## amorphous SiO2 with 4.1 OH per nm², band of the scissor of CH2 bonded to C and N (mixed with the antisymmetric deformation of CH3 bonded to C; 2 modes per cell) at the reacting site after the step O-H* + O-Hf(NEtMe)3* → (O)2Hf(NEtMe)2* + HNEtMe (earlier: Hf(NEtMe)4 binds at O-H and loses NEtMe as HNEtMe), 1.5 nm² cell
r2SCAN+rVV10 results
remark: such values missed their lab check in r2SCAN+rVV10; one small patch, and a learned potential made the glass; the product may have lower forms
mean harmonic wavenumber weighted by IR intensity: 1469 1/cm
harmonic band position after H → D exchange: 1060 1/cm

## (2×1)-reconstructed Si(100) surface with each dimer capped by one NH2 and one H and all NH2 on the same side of the row, band of the rock of NH2 bonded to Si (2 modes per cell) at the reacting site after the step N-H* + HfCl4 → N-HfCl3* + HCl, computational cell 1.2 nm² in area
r2SCAN+rVV10 results
remark: the product may have lower forms
mean harmonic wavenumber weighted by IR intensity: 828 1/cm
harmonic band position after H → D exchange: 620 1/cm

## hydroxylated β-Ga2O3(010), with 5.8 terminal OH and 5.8 bridging OH per nm², band of the Ga-O stretch of OH bonded to Ga (the 3rd highest in wavenumber of 3 such; 2 modes per cell), 1.4 nm² cell
PBEsol results
remark: such values missed their lab check in r2SCAN+rVV10
mean harmonic wavenumber weighted by IR intensity: 458 1/cm

## hydroxylated monoclinic ZrO2(-111) (bridging OH density 4.5 nm⁻²), band of the rock of CH3 bonded to Si (mixed with the antisymmetric Si-C stretch of CH3 bonded to Si; the 2nd highest in wavenumber of 3 such; 2 modes per cell) at the reacting site after the step O-H* + SiMe3(NMe2) → O-SiMe3* + HNMe2, computational cell 1.3 nm² in area
PBEsol results
remark: such values missed their lab check in r2SCAN+rVV10; the product may have lower forms
mean harmonic wavenumber weighted by IR intensity: 732 1/cm

## gaseous BHI2⁺, doublet, rearranged, cation of: diiodoborane
ωB97X-D3(BJ) results
harmonic wavenumber of normal mode 1 of 6 in order of increasing frequency: 134 1/cm
harmonic wavenumber of normal mode 2 of 6 in order of increasing frequency: 578 1/cm
harmonic wavenumber of normal mode 3 of 6 in order of increasing frequency: 617 1/cm
harmonic wavenumber of normal mode 4 of 6 in order of increasing frequency: 675 1/cm
harmonic wavenumber of normal mode 5 of 6 in order of increasing frequency: 863 1/cm
harmonic wavenumber of normal mode 6 of 6 in order of increasing frequency: 2804 1/cm

## hydroxylated α-Al2O3(0001), with 15.3 bridging OH per nm², band of the bend of OH bonded to two Al (the 4th highest in wavenumber of 4 such; 3 modes per cell) at the reacting site after the step O-H* + Hf(MeCp)2Me(OMe) → O-Hf(MeCp)2(OMe)* + CH4, 1.4 nm² cell
r2SCAN+rVV10 results
remark: such values missed their lab check in r2SCAN+rVV10; the product may have lower forms; less sure, as it couples to atoms that were held
mean harmonic wavenumber weighted by IR intensity: 629 1/cm

## gaseous NHF2⁺, doublet, cation of: difluoroamine
ωB97X-D3(BJ) results
harmonic wavenumber of normal mode 1 of 6 in order of increasing frequency: 587 1/cm
harmonic wavenumber of normal mode 2 of 6 in order of increasing frequency: 717 1/cm
harmonic wavenumber of normal mode 3 of 6 in order of increasing frequency: 1268 1/cm
harmonic wavenumber of normal mode 4 of 6 in order of increasing frequency: 1294 1/cm
harmonic wavenumber of normal mode 5 of 6 in order of increasing frequency: 1434 1/cm
harmonic wavenumber of normal mode 6 of 6 in order of increasing frequency: 3291 1/cm

## C [Fd-3m], interstitial C next to interstitial H, charge +1, Cs symmetry, local vibrational mode: the 2nd highest of 6 found about its light atoms
r2SCAN results
ν_harm: 1887 1/cm
harmonic LVM frequency ω after D-for-H substitution at the defect: 1862 1/cm
harmonic vibrational wavenumber after ¹²C → ¹³C isotopic substitution of the defect's C: 1875 1/cm
ω_harm (¹²C → ¹³C at one C 1.30 Å from defect C): 1868 1/cm

## α-gallium nitride, complex formed by F on the N site and B on the Ga site (F_N–B_Ga), charge +2, Cs symmetry, local vibrational mode: the 6th highest of 9, mostly of atoms other than the defect's B and F, in a phonon gap
r2SCAN results
remark: its lab check passed, but had no case like this
ν_harm: 483 1/cm

## otherwise H-terminated Si0.5Ge0.5(001)-(2×1), band of the Si-Si stretch of SiH3 bonded to Si (mixed with the motion of the slab's own bonds; 2 modes per cell) at the reacting site after the step Si2H6(g) → SiH3* + SiH3* (at the two atoms of one dimer (bare Si and bare Si)), computational cell 2.5 nm² in area
PBEsol results
remark: the product may have lower forms
mean harmonic wavenumber weighted by IR intensity: 451 1/cm

## cubic scandium oxide [Ia-3], complex formed by a Sc vacancy and N on the O site (V_Sc–N_O), charge +2, C1 symmetry, local vibrational mode: the 3rd highest of 3
r2SCAN results
remark: its lab check passed, but had no case like this
ν_harm: 824 1/cm
localised-mode wavenumber in the harmonic approximation for ¹⁵N rather than ¹⁴N on the defect's N site: 819 1/cm

## hydroxylated MgO(111), with 13.1 bridging OH per nm², band of the bend of OH bonded to three Mg and Mo (the lower in wavenumber of 2 such; one mode per cell) at the reacting site after the step O-H* + MoO2Cl2 → O-MoO2Cl* + HCl, computational cell 0.9 nm² in area
PBEsol results
remark: such values missed their lab check in r2SCAN+rVV10; the product may have lower forms
ν̃_harm: 768 1/cm

## bare GaAs(110), band of the Hf-Cl stretch of Cl bonded to Hf (the lower in wavenumber of 2 such; 2 modes per cell) at the reacting site after the step HfCl4 → HfCl3* + Cl*, computational cell 1.4 nm² in area
r2SCAN+rVV10 results
remark: the product may have lower forms
mean harmonic wavenumber weighted by IR intensity: 365 1/cm

## gaseous IrF(CO)⁺, doublet, cation of: carbonylfluoroiridium
ωB97X-D3(BJ) results
harmonic wavenumber of normal mode 1 of 6 in order of increasing frequency: 148 1/cm
harmonic wavenumber of normal mode 2 of 6 in order of increasing frequency: 416 1/cm
harmonic wavenumber of normal mode 3 of 6 in order of increasing frequency: 477 1/cm
harmonic wavenumber of normal mode 4 of 6 in order of increasing frequency: 505 1/cm
harmonic wavenumber of normal mode 5 of 6 in order of increasing frequency: 733 1/cm
harmonic wavenumber of normal mode 6 of 6 in order of increasing frequency: 2297 1/cm

## hexagonal boron nitride, complex formed by H at an interstitial site and a B vacancy (H_i–V_B), at the measured lattice, charge -2, C1 symmetry, local vibrational mode: the only one, mainly a stretch of N-H
PBEsol results
remark: the structure may be metastable in r2SCAN; rough, as the stretch pulls hard on its neighbours
ν_harm: 2382 1/cm

## bare Cu(111), band of the bend of CH bonded to two C (the 3rd highest in wavenumber of 8 such; 2 modes per cell) at the reacting site after the step aniline → NHPh* + H* (aniline dissociates at a bond to H), 0.9 nm² cell
PBEsol results
remark: such values missed their lab check in r2SCAN+rVV10; the product may have lower forms
mean harmonic wavenumber weighted by IR intensity: 1130 1/cm